compound, symmetry, case, functional, result
Ba₂Pt₃Zn₆, "P-62m, No. 189", "(10-10) surface, 6.8 Å thick film", r²SCAN, mean distance to the nearest neighbour 2.617 Å; distance between the film's outermost nuclei 4.801 Å; shortest distance between two atoms 2.437 Å
inverse perovskite Ba₃GeO, "Pnma, No. 62", "(100) surface, 7.5 Å thick film", r²SCAN, mean distance to the nearest neighbour 2.729 Å; distance between the film's outermost nuclei 6.476 Å; shortest distance between two atoms 2.463 Å
IrRh₃, -, "slab model of the (111) surface, approximately 11 Å thick, with Co on the outermost Ir sites", GGA-PBEsol, mean distance to the nearest neighbour 2.613 Å; height between the outermost atoms 8.634 Å; distance from a replaced site to the nearest atom of the rest of the film 2.587 Å
PbSnSTe, "P2₁/m, No. 11", "(010) surface, 8.6 Å thick film", HSE, mean distance to the nearest neighbour 2.736 Å; distance between the film's outermost nuclei 6.808 Å; shortest distance between two atoms 2.580 Å
NbTe₂, "P-6m2, No. 187", "2D sheet, 1-layer", r2SCAN+D3(BJ), mean distance to the nearest neighbour 2.804 Å; height between the outermost atoms 3.646 Å; lattice constant a 3.691 Å
Y2Cr2C3, C2/m, "(010) surface, 8.4 Å film", r²SCAN, mean distance to the nearest neighbour 2.048 Å; distance between the film's outermost nuclei 6.746 Å; shortest distance between two atoms 1.859 Å
Fe₅Ga, "Cmmm, No. 65", "(100) surface, 7.8 Å thick film", r²SCAN, mean distance to the nearest neighbour 2.473 Å; distance between the film's outermost nuclei 6.205 Å; shortest distance between two atoms 2.448 Å
Ir₄PtAl₅, "P4/mmm, No. 123", "(110) surface, 4.1 Å thick film", r²SCAN, mean distance to the nearest neighbour 2.586 Å; distance between the film's outermost nuclei 2.092 Å; shortest distance between two atoms 2.566 Å
BaAgSi, P213, "(001) surface, 10.2 Å film", r²SCAN, mean distance to the nearest neighbour 2.744 Å; distance between the film's outermost nuclei 8.995 Å; shortest distance between two atoms 2.404 Å
BaAg₂HfSe₄, "I222, No. 23", "(001) surface, 8.5 Å thick film", HSE, mean distance to the nearest neighbour 2.632 Å; distance between the film's outermost nuclei 7.235 Å; shortest distance between two atoms 2.506 Å
HgZn₂S₂Se, "P3m1, No. 156", "(11-20) surface, 9.9 Å thick film", HSE, mean distance to the nearest neighbour 2.363 Å; distance between the film's outermost nuclei 8.692 Å; shortest distance between two atoms 2.281 Å
Au3In5Sn, -, "(010) film, about 14 Å thick ({110} on the underlying cubic axes), with Sb for the outermost In", GGA-PBEsol, mean distance to the nearest neighbour 2.812 Å; height between the outermost atoms 11.75 Å; distance from a replaced site to the nearest atom of the rest of the film 2.824 Å
Ti₂NiAu, "P4mm, No. 99", "(110) surface, 4.5 Å thick film", r²SCAN, mean distance to the nearest neighbour 2.434 Å; distance between the film's outermost nuclei 2.378 Å; shortest distance between two atoms 2.263 Å
KHgSe, C2/m, "(001) surface, 21.7 Å film", r²SCAN, mean distance to the nearest neighbour 2.942 Å; distance between the film's outermost nuclei 19.02 Å; shortest distance between two atoms 2.739 Å
Sr₃As₂, "Immm, No. 71", "(010) surface, 11.9 Å thick film", r²SCAN, mean distance to the nearest neighbour 3.059 Å; distance between the film's outermost nuclei 9.438 Å; shortest distance between two atoms 2.966 Å
CaScTiPt2, I-4m2, "(100) surface, 6.6 Å film", r²SCAN, mean distance to the nearest neighbour 2.656 Å; distance between the film's outermost nuclei 4.514 Å; shortest distance between two atoms 2.457 Å
Ti₅MoC₆, "C2/m, No. 12", "(010) surface, 9.1 Å thick film", r²SCAN, mean distance to the nearest neighbour 2.057 Å; distance between the film's outermost nuclei 7.568 Å; shortest distance between two atoms 2.021 Å
In₂Se, -, "slab model of the (001) surface, approximately 9 Å thick, with Ag on the outermost In sites", GGA-PBEsol, mean distance to the nearest neighbour 2.566 Å; height between the outermost atoms 6.079 Å; distance from a replaced site to the nearest atom of the rest of the film 2.435 Å
Pd4Cu3Ga2, P-3m1, "(10-10) surface, 14.5 Å film", r²SCAN, mean distance to the nearest neighbour 2.507 Å; distance between the film's outermost nuclei 13.20 Å; shortest distance between two atoms 2.384 Å
BaBiS₂F, "P4/nmm, No. 129", "(101) surface, 11.8 Å thick film", HSE, mean distance to the nearest neighbour 2.538 Å; distance between the film's outermost nuclei 10.89 Å; shortest distance between two atoms 2.420 Å
Ti₃Zn₂O, -, "slab model of the (001) surface, around 8 Å in thickness, indices relative to the ordered structure's axes, outermost Ti exchanged for Zr", GGA-PBEsol, mean distance to the nearest neighbour 2.178 Å; height between the outermost atoms 8.001 Å; distance from a replaced site to the nearest atom of the rest of the film 2.010 Å
Ir₂MnTe₆, "C2/m, No. 12", "(010) surface, 5.9 Å thick film", r²SCAN, mean distance to the nearest neighbour 2.574 Å; distance between the film's outermost nuclei 4.198 Å; shortest distance between two atoms 2.492 Å
YNiZn₃, "P2₁/m, No. 11", "(010) surface, 8.0 Å thick film", r²SCAN, mean distance to the nearest neighbour 2.484 Å; distance between the film's outermost nuclei 6.224 Å; shortest distance between two atoms 2.397 Å
CdSiPAs, "Cc, No. 9", "(010) surface, 12.2 Å thick film", HSE, mean distance to the nearest neighbour 2.352 Å; distance between the film's outermost nuclei 11.36 Å; shortest distance between two atoms 2.220 Å